First-principles data

DFT-LDA run on NO2 (P-1, #2), under 2 GPa pressure finished: wavenumber of the lowest-lying optical phonon at the Brillouin zone centre (negative if imaginary) = 115.3 1/cm
GGA-PBEsol run on InAl4As2Sb3 (Cm, #8), +2% strain along the [010] axis, no transverse cell relaxation finished: wavenumber of the lowest-lying optical phonon at the Brillouin zone centre (negative if imaginary) = 41.98 1/cm
DFT-LDA run on Ga4SnSb2Te (I-42m, #121), under 2 GPa pressure finished: wavenumber of the lowest-lying optical phonon at the Brillouin zone centre (negative if imaginary) = 46.15 1/cm
GGA-PBEsol run on tetragonal YSi2, -3% strain applied along the [100] axis finished: wavenumber of the lowest-lying optical phonon at the Brillouin zone centre (negative if imaginary) = 97.78 1/cm